Simulation summary

Within harmonic transition-state theory on RPBE//rev-vdW-DF2, the reaction Al(N(CH3)2)(C2H5)* → Al(N(CH3)2)* + C2H5* on Al-terminated Al3Ta(110) (remark: the saddle has no imaginary mode on a rigid slab) is found to have a log10 of the forward rate constant in s⁻¹ (200 °C) of 5.0, a log10 of the forward rate constant in s⁻¹ (300 °C) of 6.6, a log10 of the forward rate constant in s⁻¹ (400 °C) of 7.6 and a log10 of the backward rate constant in s⁻¹ (300 °C, per site at unit coverages) of 12.6.
cleavage of chlorine from surface-bound SiClF3, with SiF3 and Cl both staying adsorbed, on TaSi2(10-12) terminated by silicon was studied in harmonic transition-state theory on rev-vdW-DF2 (remark: this method missed its lab check on barriers), where its log10 of the forward rate constant in s⁻¹ (200 °C) equals 6.8, its log10 of the forward rate constant in s⁻¹ (300 °C) equals 7.7, its log10 of the forward rate constant in s⁻¹ (400 °C) equals 8.4, its log10 of the backward rate constant in s⁻¹ (300 °C, per site at unit coverages) equals 0.4 and its log10 of the reaction probability per collision from the gas (300 °C) equals -5.9.
Within harmonic transition-state theory on optB88-vdW//rev-vdW-DF2, the surface reaction NH_ad → H_ad + N_ad on the Ni termination of δ-Ni2Si(100) (unit cell with b < a < c) (remark: the same calculation in rev-vdW-DF2 missed its lab check on barriers) is found to have a log10 of the forward rate constant in s⁻¹ (200 °C) of -1.2, a log10 of the forward rate constant in s⁻¹ (300 °C) of 1.4, a log10 of the forward rate constant in s⁻¹ (400 °C) of 3.2 and a log10 of the backward rate constant in s⁻¹ (300 °C, per site at unit coverages) of 5.6.
the H-elimination step cyclo[CH2CH2CH2CHCH]* → cyclo[CH2CH2CHCHCH]* + H* on a NiSi(111) slab with Ni/Si termination was studied in harmonic transition-state theory on RPBE//rev-vdW-DF2, where its log10 of the forward rate constant in s⁻¹ (200 °C) equals 1.8, its log10 of the forward rate constant in s⁻¹ (300 °C) equals 3.8, its log10 of the forward rate constant in s⁻¹ (400 °C) equals 5.3, its log10 of the backward rate constant in s⁻¹ (300 °C, per site at unit coverages) equals -0.4 and its log10 of the reaction probability per collision from the gas (300 °C) equals -8.4.
CH3NH_ads → CH2NH_ads + H_ads on silicon-terminated tetragonal MoSi2(112) was studied in harmonic transition-state theory on rev-vdW-DF2 (remark: this method missed its lab check on barriers), where its log10 of the forward rate constant in s⁻¹ (200 °C) equals 0.0, its log10 of the forward rate constant in s⁻¹ (300 °C) equals 2.0, its log10 of the forward rate constant in s⁻¹ (400 °C) equals 3.5 and its log10 of the backward rate constant in s⁻¹ (300 °C, per site at unit coverages) equals 5.0.
Within harmonic transition-state theory on r2SCAN+rVV10//rev-vdW-DF2, the surface reaction AlI* + H* = Al* + HI* on the Al/Ni-terminated (110) facet of NiAl (remark: the same calculation in rev-vdW-DF2 missed its lab check on barriers; only an estimate, as no saddle converged) is found to have a log10 of the forward rate constant in s⁻¹ (200 °C, per site at unit coverages) of -13.5, a log10 of the forward rate constant in s⁻¹ (300 °C, per site at unit coverages) of -8.7, a log10 of the forward rate constant in s⁻¹ (400 °C, per site at unit coverages) of -5.3 and a log10 of the backward rate constant in s⁻¹ (300 °C, per site at unit coverages) of 10.9.
the reaction CNH2* → NH2* + C* on N-terminated ε-TaN(10-11) was studied in harmonic transition-state theory on RPBE//rev-vdW-DF2, where its log10 of the forward rate constant in s⁻¹ (200 °C) equals 1.2, its log10 of the forward rate constant in s⁻¹ (300 °C) equals 3.4, its log10 of the forward rate constant in s⁻¹ (400 °C) equals 4.9 and its log10 of the backward rate constant in s⁻¹ (300 °C, per site at unit coverages) equals -2.4.
Within harmonic transition-state theory on RPBE//rev-vdW-DF2, the reaction Ru(chd)(CO)3* → Ru(cyclo[CH2CHCHCHCHCH])(CO)3* + H* on Ru(10-15) (chd: 1,3-cyclohexadiene) (remark: the barrier may be far too high, as the path may not begin at the reactant's lowest pose; it probably has a faster way to split) is found to have a log10 of the forward rate constant in s⁻¹ (200 °C) of 3.2, a log10 of the forward rate constant in s⁻¹ (300 °C) of 5.1, a log10 of the forward rate constant in s⁻¹ (400 °C) of 6.4, a log10 of the backward rate constant in s⁻¹ (300 °C, per site at unit coverages) of -4.8 and a log10 of the reaction probability per collision from the gas (300 °C) of -3.9.
the reaction Al(C2H5)3Cl* + Ti(N(CH3)2)2Cl* → Ti(N(CH3)2)2(C2H5)Cl* + Al(C2H5)2Cl* on Al-terminated Al3Ti(110) was studied in harmonic transition-state theory on RPBE//rev-vdW-DF2 (remark: only an estimate, as no saddle converged), where its log10 of the forward rate constant in s⁻¹ (200 °C, per site at unit coverages) equals -5.6, its log10 of the forward rate constant in s⁻¹ (300 °C, per site at unit coverages) equals -2.8, its log10 of the forward rate constant in s⁻¹ (400 °C, per site at unit coverages) equals -0.8 and its log10 of the backward rate constant in s⁻¹ (300 °C, per site at unit coverages) equals 4.3.
the elementary step CH3CHC(O)CHCHC* + * → CH2CHC(O)CHCHC* + H* on Rh(211) was studied in harmonic transition-state theory on rev-vdW-DF2 (remark: this method missed its lab check on barriers), where its log10 of the forward rate constant in s⁻¹ (200 °C) equals 10.4, its log10 of the forward rate constant in s⁻¹ (300 °C) equals 10.8, its log10 of the forward rate constant in s⁻¹ (400 °C) equals 11.1 and its log10 of the backward rate constant in s⁻¹ (300 °C, per site at unit coverages) equals 7.1.
Within harmonic transition-state theory on r2SCAN+rVV10//rev-vdW-DF2, the reaction Cu(Cp)* → Cu(cyclo[CCHCHCHCH])* + H* on Al-terminated θ-CuAl2(001) (remark: the same calculation in rev-vdW-DF2 missed its lab check on barriers) is found to have a log10 of the forward rate constant in s⁻¹ (200 °C) of -0.8, a log10 of the forward rate constant in s⁻¹ (300 °C) of 1.4, a log10 of the forward rate constant in s⁻¹ (400 °C) of 3.0 and a log10 of the backward rate constant in s⁻¹ (300 °C, per site at unit coverages) of 1.7.
Within harmonic transition-state theory on rev-vdW-DF2, AlH3(ads) → AlH2(ads) + H(ads) on CoAl(110) with mixed Al/Co termination (remark: this method missed its lab check on barriers) is found to have a log10 of the forward rate constant in s⁻¹ (200 °C) of 13.0, a log10 of the forward rate constant in s⁻¹ (300 °C) of 13.1, a log10 of the forward rate constant in s⁻¹ (400 °C) of 13.1, a log10 of the backward rate constant in s⁻¹ (300 °C, per site at unit coverages) of 11.8 and a log10 of the reaction probability per collision from the gas (300 °C) of 0.0.
Within harmonic transition-state theory on RPBE//rev-vdW-DF2, the reaction CH3CH2C(O)CCCHCHCH* → CH3CH2C(O)CCCHCHC* + H* on Mo(321) is found to have a log10 of the forward rate constant in s⁻¹ (200 °C) of 8.0, a log10 of the forward rate constant in s⁻¹ (300 °C) of 8.8, a log10 of the forward rate constant in s⁻¹ (400 °C) of 9.4 and a log10 of the backward rate constant in s⁻¹ (300 °C, per site at unit coverages) of 3.0.
Within harmonic transition-state theory on rev-vdW-DF2, cyclo[CH(SiCl2)CHCHCHCH]* → Cp(ads) + SiCl2* on the Co/Si-terminated (110) surface of CoSi2 (remark: this method missed its lab check on barriers; the saddle has no imaginary mode on a rigid slab) is found to have a log10 of the forward rate constant in s⁻¹ (200 °C) of 3.8, a log10 of the forward rate constant in s⁻¹ (300 °C) of 5.3, a log10 of the forward rate constant in s⁻¹ (400 °C) of 6.3 and a log10 of the backward rate constant in s⁻¹ (300 °C, per site at unit coverages) of 7.7.
Within harmonic transition-state theory on r2SCAN+rVV10//rev-vdW-DF2, AlClI(ads) → AlCl(ads) + I(ads) on RhAl(110) with mixed Al/Rh termination (remark: the same calculation in rev-vdW-DF2 missed its lab check on barriers; a pose with a barely broken bond is lower; DFT didn't follow the whole path) is found to have a log10 of the forward rate constant in s⁻¹ (200 °C) of 12.2, a log10 of the forward rate constant in s⁻¹ (300 °C) of 12.2 and a log10 of the forward rate constant in s⁻¹ (400 °C) of 12.2.
Within harmonic transition-state theory on optB88-vdW//rev-vdW-DF2, the conversion of Al(N(CH3)2)3* and TiF4* to Al(N(CH3)2)3F* and TiF3* on aluminum-terminated γ-TiAl(110) (remark: the same calculation in rev-vdW-DF2 missed its lab check on barriers) is found to have a log10 of the forward rate constant in s⁻¹ (200 °C, per site at unit coverages) of 1.0, a log10 of the forward rate constant in s⁻¹ (300 °C, per site at unit coverages) of 3.2, a log10 of the forward rate constant in s⁻¹ (400 °C, per site at unit coverages) of 4.8 and a log10 of the backward rate constant in s⁻¹ (300 °C, per site at unit coverages) of 9.0.
Within harmonic transition-state theory on rev-vdW-DF2, the surface reaction Al(N(CH3)2)3Cl(ads) → Al(N(CH3)2)3(ads) + Cl(ads) on RuAl(100) with Al termination (remark: this method missed its lab check on barriers) is found to have a log10 of the forward rate constant in s⁻¹ (200 °C) of 3.7, a log10 of the forward rate constant in s⁻¹ (300 °C) of 5.4, a log10 of the forward rate constant in s⁻¹ (400 °C) of 6.6 and a log10 of the backward rate constant in s⁻¹ (300 °C, per site at unit coverages) of 4.6.
the AlH(CH3)2Cl* + ScCl2* → Al(CH3)2Cl* + ScHCl2* step on the (111) surface of Al3Sc with mixed Al/Sc termination was studied in harmonic transition-state theory on optB88-vdW//rev-vdW-DF2 (remark: the same calculation in rev-vdW-DF2 missed its lab check on barriers; the barrier may be too low, as DFT didn't follow the whole path; a lower minimum lies just before the saddle), where its log10 of the forward rate constant in s⁻¹ (200 °C, per site at unit coverages) equals 13.0, its log10 of the forward rate constant in s⁻¹ (300 °C, per site at unit coverages) equals 13.1 and its log10 of the forward rate constant in s⁻¹ (400 °C, per site at unit coverages) equals 13.1.
the reaction Co(CO)3(NO)* → Co(CO)3* + NO* on Co/Si-terminated CoSi(100) precovered with 6.8 Cl per nm² (cell cross-section 1.17 nm^2) was studied in harmonic transition-state theory on RPBE//rev-vdW-DF2 (remark: the surface itself rearranges; a bond is so stretched that an adsorbate may be little more than its pieces; the layer rearranges into a higher form than its reference, and a lower one may exist; may be too fast, as any rise to the separated fragments isn't counted; the reactant is unbound in this method, so this means little), where its log10 of the forward rate constant in s⁻¹ (200 °C) equals 0.8, its log10 of the forward rate constant in s⁻¹ (300 °C) equals 2.9 and its log10 of the forward rate constant in s⁻¹ (400 °C) equals 4.4.
Within harmonic transition-state theory on rev-vdW-DF2, SiClF_ads → SiF_ads + Cl_ads on silicon-terminated tetragonal WSi2(112) (remark: this method missed its lab check on barriers) is found to have a log10 of the forward rate constant in s⁻¹ (200 °C) of 9.3, a log10 of the forward rate constant in s⁻¹ (300 °C) of 9.8 and a log10 of the forward rate constant in s⁻¹ (400 °C) of 10.2.
Within harmonic transition-state theory on optB88-vdW//rev-vdW-DF2, cleavage of hydrogen from surface-bound C2H5, with CH3CH and H both staying adsorbed, on Mo5Si3(110) terminated by silicon (remark: the same calculation in rev-vdW-DF2 missed its lab check on barriers; the barrier may be too low, as DFT didn't follow the whole path) is found to have a log10 of the forward rate constant in s⁻¹ (200 °C) of 5.4, a log10 of the forward rate constant in s⁻¹ (300 °C) of 6.7, a log10 of the forward rate constant in s⁻¹ (400 °C) of 7.6 and a log10 of the backward rate constant in s⁻¹ (300 °C, per site at unit coverages) of 5.7.
Within harmonic transition-state theory on RPBE//rev-vdW-DF2, the reaction SiN* → N* + Si* on Ir(111) is found to have a log10 of the forward rate constant in s⁻¹ (200 °C) of 10.1, a log10 of the forward rate constant in s⁻¹ (300 °C) of 10.5, a log10 of the forward rate constant in s⁻¹ (400 °C) of 10.8 and a log10 of the backward rate constant in s⁻¹ (300 °C, per site at unit coverages) of 5.8.
the reaction SiH2CH2CHCH2* → CH2CHCH2* + SiH2* on Si-terminated MnP-type RhSi(011) (axes b < a < c) was studied in harmonic transition-state theory on RPBE//rev-vdW-DF2 (remark: no saddle, as the path falls straight to the products), where its log10 of the forward rate constant in s⁻¹ (200 °C) equals 12.2, its log10 of the forward rate constant in s⁻¹ (300 °C) equals 12.5, its log10 of the forward rate constant in s⁻¹ (400 °C) equals 12.8 and its log10 of the backward rate constant in s⁻¹ (300 °C, per site at unit coverages) equals 9.7.
Within harmonic transition-state theory on r2SCAN+rVV10//rev-vdW-DF2, SiF3N(CH3)2* decomposition to N(CH3)2* + SiF3* on an Si-terminated IrSi(011) slab with axes labelled so that b < a < c (remark: the same calculation in rev-vdW-DF2 missed its lab check on barriers) is found to have a log10 of the forward rate constant in s⁻¹ (200 °C) of 10.2, a log10 of the forward rate constant in s⁻¹ (300 °C) of 10.5, a log10 of the forward rate constant in s⁻¹ (400 °C) of 10.7, a log10 of the backward rate constant in s⁻¹ (300 °C, per site at unit coverages) of 1.5 and a log10 of the reaction probability per collision from the gas (300 °C) of 0.0.